V2MoAu(110) (P4/mmm, #123), 4.4 Å thick; r²SCAN; work function: 4.52 eV
BaAgZn2 (R-3m, #166); MACE-MPA-0 (machine-learned potential) (remark: without LO-TO splitting); highest zone-center phonon frequency: 147 cm-1
Nb2MoWB2 (Pm, #6); PET-MAD-S 1.6 (machine-learned potential); energy of mixing from NbMoB and NbWB in the Cmcm structure: -2.005 meV/atom
MgTi2Pd4Zn (R-3m, #166); r²SCAN; density of states within about 0.4 eV of the Fermi level: 0.772 states/eV per atom
SrPd2InSn, (100) film, about 9 Å thick (on the ordered crystal's own axes), with Si for the outermost Sn; HSE; density of states within about 0.2 eV of the Fermi level: 0.450 states/eV per atom
CoPt2Cu4 (Immm, #71); r²SCAN+rVV10; net magnetic moment: 0.30 μB/atom
Cd2ZnHgSe2Te2 (Cm, #8); GGA-PBEsol; formation energy: -0.36 eV/atom
NbAsO5 (P4/n), (100) surface, 13.2 Å film; HSE12+SOC; calculated smallest direct gap: 4.777 eV
Ni3Si4(11-20) (R-3m, #166), 3.6 Å thick; r²SCAN; mean distance to the nearest neighbour: 2.287 Å; distance between the film's outermost nuclei: 2.187 Å; shortest distance between two atoms: 2.246 Å
Be2Zn4SSe5 (P3m1, #156), neutral Se on the S site (Se_S), 48-atom cell, chemical potentials of the pure elements; TM (remark: doubtful: it includes the strain energy of another functional's geometry); formation energy: 0.38 eV
PtPdTe2Se2 (P2_1/c, #14); PET-MAD-S 1.6 (machine-learned potential) (remark: without LO-TO splitting); highest zone-center phonon frequency: 205 cm-1
Sc5Bi4Se, (001) thin film, slab thickness of about 15 Å, surface indexed in the ordered cell; optPBE-vdW; work function: 4.12 eV
Ge2Si2C (Cm, #8), neutral vacancy on the Ge sublattice (V_Ge) (next to 1 C), 50-atom host supercell; mBEEF; density of states within about 0.4 eV of the Fermi level: 0.143 states/eV per atom
Pd2CuAl(100) (I4/mmm, #139), 10.0 Å thick; HSE; density of states within about 0.2 eV of the Fermi level: 0.262 states/eV per atom
Cd2HgZn2S5 (Cm); LDA (remark: doubtful: it includes the strain energy of another functional's geometry); formation energy: -0.67 eV/atom
L12 NbIr3, Mg-on-Ir substitution (Mg_Ir), 2.08% Mg-doped; r²SCAN; lattice constant a: 3.903 Å; mean distance from the doped site to its 12 nearest neighbours: 2.796 Å; change in volume per atom: 0.264 %